Simulation summary

crystal  theory  remark  dissociation energy at 0 K [eV]
the gas-phase dissociation GaI3⁺ → GaI2⁺ + I  ωB97M-V//ωB97X-D3(BJ)  not checked against measurements  0.75
gas-phase reaction IrCl2Br2⁻ → IrClBr2⁻ + Cl  ωB97M-V//ωB97X-D3(BJ)  not checked against measurements; a ground state's spin is unsure  3.31
the gas-phase dissociation SnH3Cl⁺ → SnH2Cl + H⁺  ωB97M-V//ωB97X-D3(BJ)  not checked against measurements  5.93
gas-phase dissociation SiMe3(OiPr)⁺ → SiMe2(OiPr)⁺ + CH3  ωB97M-V//ωB97X-D3(BJ)  not checked against measurements  0.66
gas-phase dissociation AlMe2Br⁺ → AlMeBr + CH3⁺  ωB97M-V//ωB97X-D3(BJ)  not checked against measurements  3.90
gas-phase dissociation HfCl4(OMe2)⁻ → HfCl4⁻ + Me2O  ωB97M-V//ωB97X-D3(BJ)  not checked against measurements  0.36
gas-phase reaction PFCl2⁻ → PFCl + Cl⁻  ωB97M-V//ωB97X-D3(BJ)  not checked against measurements  1.00
the gas-phase dissociation MoSF3⁺ → MoSF2⁺ + F  ωB97M-V//ωB97X-D3(BJ)  not checked against measurements  4.93
gas-phase dissociation SiF4(NHMe2)⁺ (in loosely held pieces) → SiF4 + HNMe2⁺  ωB97M-V//ωB97X-D3(BJ)  not checked against measurements  0.22
gas-phase dissociation GeCl2(OMe)⁻ → GeCl(OMe) + Cl⁻  ωB97M-V//ωB97X-D3(BJ)  not checked against measurements  1.77
the gas-phase dissociation GeCl(OH)2⁻ → GeCl(OH) + OH⁻  ωB97M-V//ωB97X-D3(BJ)  not checked against measurements  3.43
gas-phase dissociation SnH2Ph⁺ → SnH2 + Ph⁺  ωB97M-V//ωB97X-D3(BJ)  not checked against measurements  3.50
Cl loss from MnCl(CO)5⁺ to give Mn(CO)5⁺ in the gas phase  ωB97M-V//ωB97X-D3(BJ)  not checked against measurements; the double hybrid and the other functionals disagree; a ground state's spin is unsure  2.24
gas-phase reaction SiFCl⁻ → SiF⁻ + Cl  ωB97M-V//ωB97X-D3(BJ)  not checked against measurements  4.66
dissociation of gaseous SiClI⁺ into SiI and Cl⁺  ωB97M-V//ωB97X-D3(BJ)  not checked against measurements  8.26
gas-phase dissociation GaCpMe⁻ (rearranged) → GaMe + Cp⁻  ωB97M-V//ωB97X-D3(BJ)  not checked against measurements  1.06